Calculated properties

## a-InGaZnO$_{4}$ (low density, 5.53 g/cc), O atom (of a hydroxyl; neighbours In at 2.19 Å (which has 6 O), In at 2.20 Å (6 O); H at 0.965 Å; 0.97 Å from the defect) at interstitial H (charge +1; as a hydroxyl; nearest metals In at 2.7 Å, In at 2.7 Å, Ga at 2.9 Å, In at 3.6 Å and Ga at 4.0 Å), 1 eV broadening, energy scale calibrated to ZnO's measured peak
LAK with a full core hole on r2SCAN geometries results
remark: not checked against measurements; a learned potential made the glass
peak cross-section of the O K-edge absorption (1st of 4 peaks): 1.39 Mb
peak cross-section of the O K-edge absorption (2nd of 4 peaks): 0.61 Mb
peak cross-section of the O K-edge absorption (3rd of 4 peaks): 0.70 Mb
peak cross-section of the O K-edge absorption (4th of 4 peaks): 0.46 Mb